one-electron reduction of aqueous [Ni(NH₃)₆]³⁺ to [Ni(NH₃)₆]²⁺ by ωB97M-V/SMD//B3LYP-D4 with no outer waters and a literature proton hydration energy (remark: this method missed its lab check; the method's mean absolute error on like measurements is 0.49 V) => standard half-cell reduction potential versus SHE 1.91 V